Simulation summary

[DFT (PBEsol)] monoclinic Ti4Cd2SiC in P2/m, monoclinic, superlattice with 1/1 periodicity: reflectance R at λ = 589 nm = 52.34 %, index of refraction at 589 nm = 2.813, absorption index k at 589 nm = 3.011, index of refraction at 193 nm = 1.103, absorption index k at 193 nm = 2.161
[DFT (PBEsol)] WV2Re2Al in Imm2, 1 + 1 superlattice: formation energy = -0.06 eV atom⁻¹